Q: What does HSE06//r2SCAN+rVV10 give for the reaction O(surface) + F2(g) → 2 F(surface) + 1/2 O2(g) on rearranged form of fluorinated hexagonal La2O3(0001), with F, after replacing 2.5 O per nm² by 2 F each (1.20 nm² cell) (remark: not checked against measurements; a rebuilt layer, which a real surface needn't reach)?
A: The mean differential reaction energy over the range from zero to this coverage is -5.23 eV.

Q: What does r2SCAN ΔSCF on r2SCAN+rVV10 geometries give for a C atom (bonded to H, 2 C and O) of intact adsorbed iPrOH on (100)-oriented Si0.5Ge0.5 with a bare surface (tilted dimers, p(2×2) superstructure) (adsorbed at a surface density of 0.82 × 10¹⁴ per cm²) (remark: not checked against measurements; one random arrangement of the alloy)?
A: The initial-state part of the C 1s shift (relative to C bonded to H, O and 2 C in gaseous iPrOH) is 1.99 eV.

Task: estimate the PBEsol on HSE06 geometries result for the Zr-Be pair (Zr(Al)–Be(Al)) in w-AlN (charge +1, spin 1/2, about C1 symmetry, nucleus: N with 4 Al at 1.89 to 1.90 Å, 2.87 Å from the atom with the most spin).
Answer: a_iso(¹⁴N) 2.62 MHz, nitrogen-14 anisotropic hyperfine parameter (A∥ − a)/2 3.18 MHz, ¹⁴N NQCC 0.30 MHz and Voronoi atomic spin population ρ 0.060 electrons

Task: estimate the DFT-r2SCAN result for a freestanding 0.42-nm-thick (10-10)-oriented thin film of Al3Ni2 [P-3m1, No. 164] (4-atomic-layer slab with two Al-terminated surfaces).
Answer: relaxed interlayer distance between layers 1 and 2 from the top 1.042 Å, relaxed interlayer distance between layers 2 and 3 from the top 1.214 Å and relaxed interlayer distance between layers 3 and 4 from the top 1.042 Å

Q: What does rev-vdW-DF2 give for substitutional Ga at the Ti site 5.1 Å below the Si/Ti-terminated TiSi(210) surface (a > c > b)?
A: The vertical position of Ga above the clean surface's outermost atoms is -5.26 Å, the off-site displacement of Ga is 0.27 Å, the nearest-neighbor Ga–Si distance is 2.44 Å, the Bader charge of the gallium atom is 0.24 e and the largest atomic displacement in the host lattice is 0.14 Å.

Q: What does rev-vdW-DF2 give for Br loss from adsorbed ScBr3 to give ScBr2* and Br* on the Al/Sc termination of Al3Sc(111) in the presence of preadsorbed Sc (10.3 atoms nm⁻²) (1.16 nm² surface supercell)?
A: The scandium-bromine distance in the activated complex (bond being broken) is 3.24 Å, the rigid-slab imaginary frequency at the first-order saddle point, given as a positive number is 54 cm^-1, the transition-state net Bader charge of the adsorbate is -1.53 e and the ZPE correction to the forward barrier is -0.01 eV.

Task: estimate the PBEsol on r2SCAN+rVV10 geometries result for the 6-cation-layer rutile (P42/mnm) TiO2(110) slab in vacuum (unpassivated slab, 2×1 in-plane supercell, 1 La in place of Ti and 1 H interstitial per 38 Å², dopants in the outermost cation plane) (remark: not checked against measurements).
Answer: solution energy (taking up hexagonal La2O3 and H2O and giving off rutile TiO2) -0.224 eV per La and doping-induced change in the vacuum level difference (dopant-side surface minus opposite surface) -2.60 eV

Q: What does optB88-vdW on rev-vdW-DF2 geometries give for an ordered monolayer of the thiol C11H22S (R-SH → RS* + ½ H2, R = undec-10-enyl) on clean Ir(111) (areal density 3.93 nm⁻², 1-molecule supercell) (remark: this kind of calculation missed its lab check; such changes were mostly too negative; noisy by about 0.05 eV)?
A: The work function change upon coating is -1.65 eV.

Q: What does RPBE on r2SCAN geometries give for Ir diffusion by exchange with a vacancy in NiSi2 [Fm-3m, No. 225] (replacing nickel, with a nickel-site vacancy as its partner) (remark: the same calculation in r2SCAN missed its lab check; an upper bound)?
A: The activation energy of diffusion at a fixed vacancy concentration is 3.99 eV.

Q: What does DFT-r2SCAN give for a-In-Mg-O (In:Mg = 5:1) containing an H_i defect (q = -1, hydroxyl site: O coordinated by In (2.17 Å), In (2.26 Å), In (2.51 Å), next O 1.76 Å away from H) (remark: a learned potential made the glass; this method's wavenumbers just missed their lab check)?
A: The ω(O-H), harmonic stretch is 3122 cm^-1, the O–H bond length is 0.995 Å and the q_Bader(H) is 0.60 e.

Task: estimate the r2SCAN+rVV10 result for the ligand transfer F* + AlCl(CH3)2 → CH3* + AlFCl(CH3), which hands CH3 to a top In atom (originally bonded to 3 O and 3 F) on fluorinated bixbyite In2O3(111) with 3.4 F/nm² (surface unit cell of 1.78 nm²) (remark: the reagent may bind far more strongly at the surface's O).
Answer: ΔZPE of activation from the adsorbed state 0.01 eV and zero-point vibrational energy correction to the adsorption energy before reaction 0.05 eV

Q: What does transition-state theory on PBEsol with r2SCAN+rVV10's prefactor give for a Na adatom on bare InAs(110) (remark: the same calculation in r2SCAN+rVV10 missed its lab check on barriers; the prefactor is assumed, and may be tenfold off)?
A: The hopping rate per path in the easiest direction at 25 °C is 8.9e+09 s⁻¹, the hopping rate per path in the easiest direction at 100 °C is 2.9e+10 s⁻¹ and the hopping rate per path in the easiest direction at 250 °C is 1.1e+11 s⁻¹.

Q: What does HSE06 on r2SCAN geometries give for nickel on the gallium sublattice at a threading edge dislocation with b = 1/3⟨11-20⟩ in GaN [P63mc, No. 186] (Burgers vector 1/3⟨11-20⟩, line along [0001], glide plane (1-100), core structure: 8 ring, one defect per 10.4 Å of line) (remark: not checked against measurements)?
A: The most stable charge state at the dislocation core with the Fermi level at mid-gap is -1 e, the most stable charge state in the bulk with the Fermi level at mid-gap is 0.00 e, the 0/-1 charge-state transition energy at the dislocation core, referenced to the bulk valence band edge is 1.50 eV and the 0/-1 charge-state transition energy in the bulk crystal, away from the dislocation, referenced to the bulk valence band edge is 1.67 eV.

Task: estimate the RPBE//r2SCAN+rVV10 result for the etch step *GaBr + HBr(g) → *GaBr-Br + H (on 1 As), where Br is shared with Ga (HBr splitting its H-Br bond; once the site has reacted with 1 HBr) on (110) face of GaAs with no preadsorbed species (1.35 nm² supercell) (remark: not checked against measurements; a barrierless path may exist; a higher saddle may lie on the way; the molecule first splits at other atoms; the saddle covers only a later part of the step).
Answer: barrier height above the first point on the reaction path 0.71 eV and ETS (relative to separated reactants) -0.03 eV

Task: estimate the r2SCAN (VASP) result for Sn solute atom at an Ag lattice site, coherent TB on (111), in Ag [Fm-3m, No. 225] (remark: not checked against measurements).
Answer: E_seg at the site nearest the fault plane, negative for binding -0.025 eV

Task: estimate the r2SCAN+rVV10 + transition-state theory with a kT/h prefactor result for an N dangling bond (backed by three Ga) near the interface of Al2SiO5 on GaN(0001) (1.0 Å into the GaN from interface 2, the N face, (000-1), of GaN against Al2SiO5, total charge 0, reaction: N-H + H′2 → N-H′ + HH′) (remark: one path at one site in one model; not checked against measurements).
Answer: log10(kf/s⁻¹) with zero-point energy correction at 125 °C -13.6, log10(kf/s⁻¹) with zero-point energy correction at 400 °C -2.5, log10 kr (s⁻¹, ZPE-corrected, T = 125 °C) -13.6 and log10 kr (s⁻¹, ZPE-corrected, T = 400 °C) -2.5

Task: estimate the r2SCAN+rVV10 on rescaled PBEsol geometries result for the (11 -1 1) face of Co [Fm-3m, No. 225] (non-reconstructed, misoriented from the (100) plane) (remark: not checked against measurements).
Answer: γ_surf 2.9 J m-2

Task: estimate the DFT-r2SCAN result for an extra Co atom in phosphosilicate glass with one P to eight Si (charge state q = +1, arithmetic mean over cells) (remark: the glass is a bond-switching model).
Answer: Bader charge on the cobalt (Co) atom at the migration transition state 0.80 e, net spin moment at the transition state of migration 2 Bohr magnetons, nearest-neighbor distance of Co at the transition state of migration 1.96 Å and E_strain(TS) of the amorphous host, migration 0.76 eV

Q: What does ωB97M-V//ωB97X-D3(BJ) give for the gas-phase dissociative electron attachment e⁻ + V(O)Et3 → V(O)Et2 + C2H5⁻ (remark: not checked against measurements)?
A: The thermochemical reaction threshold ΔE(0 K) is 2.17 eV.

Q: What does HSE06 ΔSCF on r2SCAN geometries give for the Li-N pair (Li(i)–N(O)) in beta-Ga2O3 (charge 0, on the O site with 4 Ga at 1.87 to 2.07 Å, atom: N with 4 Ga at 1.86 to 1.98 Å, part of the defect) (remark: such values missed their lab check)?
A: The N 1s binding energy minus that of nitrogen substituting for oxygen in charge state -1 is 0.57 eV.

Q: What does DFT-r2SCAN give for the vacancy-Mg pair (V(Y)–Mg(Y)) in cubic Y2O3 [Ia-3, No. 206] (ground-state configuration along the migration path) (remark: the pair may not be bound; a rival form or path lies close; not checked against measurements)?
A: The P_min (q = -4, EF at VBM), lowest principal value of the elastic dipole tensor Pij (P > 0 for expansion) is 5.1 eV, the second-largest principal value of the elastic dipole tensor Pij at q = -4 with the Fermi level at the valence band edge (positive sign for expansion) is 6.8 eV and the highest principal component of the elastic dipole tensor, P_max (charge state -4, Fermi level at the valence band maximum, positive for expansion of the host) is 15.7 eV.

Q: What does r2SCAN+rVV10 give for one NO molecule in amorphous SiO2 of low density (at one cell's bottleneck, in a ring of 8 Si and 8 O atoms, centred 2.39 Å from the nearest atom of the undisturbed glass, closest contact N to O 2.58 Å, at the transition state) (remark: the glass is a bond-switching model; the search can miss sites where the gas takes an electron or reacts)?
A: The guest harm. vib. freq. (highest, glass fixed) is 1970 cm^-1, the harmonic wavenumber ν̃ of the 2nd highest guest mode in a rigid glass matrix is 230 cm^-1, the harmonic wavenumber ν̃ of the 3rd highest guest mode in a rigid glass matrix is 200 cm^-1, the 4th highest harmonic vibrational wavenumber of the guest in the rigid glass is 160 cm^-1 and the 5th highest harmonic vibrational wavenumber of the guest in the rigid glass is 140 cm^-1.

Task: estimate the LAK + Landauer transport result for S at the Σ3 (111)[1-10] STGB in bcc W (interstitial, 1.44 solute atoms/nm²) (remark: the same calculation in r2SCAN missed its lab check on pure metals' clean boundaries; may not be converged).
Answer: ΔγGB (specific resistance change from the clean GB) -0.27 fΩ m², area-normalized resistance 1.41 fΩ m², mean electron reflectance 50.9 % and conductance per area from the Landauer formula 0.3615 ×10¹⁵ S/m²

Task: estimate the HSE06 on r2SCAN geometries result for InGaZnO4 in the R3m structure with 11.1% Re occupancy of the Ga positions (dopant density 1.4×10²¹ cm⁻³) (crystal with separate Ga and Zn layers, neutral dopants in a periodic supercell, undoped r2SCAN lattice parameters, Cs site symmetry, without SOC) (remark: not checked against measurements; another form is close in energy, and other methods may prefer it; other states lie between the host-like edges).
Answer: calculated Eg(doped) − Eg(undoped), taken between host-like band edges 0.183 eV and calculated eigenvalue gap between occupied and empty bands of the doped system on the k-mesh used 1.227 eV

Q: What does r2SCAN+rVV10//rev-vdW-DF2 give for Ni(CH3CH(CH3)NC(CH3)NC(CH3)CH3) adspecies on the Al-terminated (100) surface of NiAl (remark: the same calculation in rev-vdW-DF2 missed its lab check)?
A: The E_f (vs. Ni(s), CH4(g), NH3(g), H2(g)) is 5.32 eV.

Q: What does harmonic transition-state theory on rev-vdW-DF2 give for the reaction Ru(chd)(CO)3* → Ru(chd)(CO)2* + CO* on Al-terminated RuAl(100) precovered with 1.9 CH3CH(CH2)CH3 per nm² (1.61 nm² cell, chd: 1,3-cyclohexadiene) (remark: this method missed its lab check on clean surfaces' barriers; any barrier to entering the layer is left out; DFT didn't follow the whole path; may be too fast, as any rise to the separated fragments isn't counted)?
A: The log10(sr) at 300 °C, with sr the reactive sticking coefficient without blocking by the layer is 0.0.

Task: estimate the HSE06-D3(BJ)//r2SCAN+rVV10 result for the reaction Mg(THF)* + 2 F* → Mg vacancy + MgF2(THF)(g) at a top Mg atom (originally bonded to 5 F) on MgF2(110) surface (surface unit cell of 1.58 nm²) (remark: not checked against measurements).
Answer: energy to desorb the etch product 6.06 eV

Q: What does rev-vdW-DF2//r2SCAN+rVV10 give for the reaction N(surface) + 3 HF(g) → 3 F(surface) + NH3(g) on initially bare cubic TaN(100), after replacing 2.6 N per nm² by 3 F each (0.77 nm² cell) (remark: not checked against measurements; r2SCAN+rVV10's magnetism here may be an artefact; the starting surface has a lower form)?
A: The interval-averaged reaction energy (coverage from 1.3/nm² to the current coverage) is -4.20 eV.

Task: estimate the RPBE on r2SCAN geometries result for K on Ti's site in TiSi2 [Fddd] (remark: not checked against measurements).
Answer: solution energy of K relative to bulk K and bulk Ti 7.42 eV

Task: estimate the DFT-r2SCAN result for a Ge DB backed by three Ge atoms near the Ge(001)/Al2O3 interface (0.7 Å into the Ge from interface 1, the upper (001) face of Ge against Al2O3, total charge 0, reaction: Ge-H → bare Ge + H on a nearby anion) (remark: one path at one site in one model; not checked against measurements).
Answer: forward barrier height 0.05 eV, reverse barrier 1.23 eV and energy of reaction (final minus initial state) -1.18 eV

Q: What does r2SCAN+rVV10//rev-vdW-DF2 give for the reaction TiI4* + Al* → TiI3* + AlI* on Al-terminated γ-TiAl(110) precovered with 17.5 Al per nm² (1.37 nm² cell) (remark: the same calculation in rev-vdW-DF2 missed its lab check on clean surfaces' barriers; the energy of spin polarization is rev-vdW-DF2's; the slab's lower magnetic state isn't used; it binds differently on the clean surface; the clean surface's value is doubtful)?
A: The transition-state energy relative to that on the clean surface, both referenced to the gas phase is -1.30 eV.

Task: estimate the G0W0@ωB97X-D3(BJ)//ωB97X-D3(BJ) result for gaseous B(NHMe)3 (name: tris(methylamino)borane).
Answer: vertical ionization energy from occupied level 1 (counted from the HOMO, degenerate levels as one) 8.5 eV, vertical ionization energy from occupied level 2 (counted from the HOMO, degenerate levels as one) 10.7 eV, vertical ionization energy from occupied level 3 (counted from the HOMO, degenerate levels as one) 12.7 eV, vertical ionization energy from occupied level 4 (counted from the HOMO, degenerate levels as one) 13.8 eV, vertical ionization energy from occupied level 5 (counted from the HOMO, degenerate levels as one) 14.2 eV and vertical ionization energy from occupied level 6 (counted from the HOMO, degenerate levels as one) 14.7 eV